We ran HSE on triclinic ScZr$_4$N (P$\bar{1}$, triclinic) and found that its electronic density of states near the Fermi level (within about 0.4 eV) is 0.648 states/eV per atom.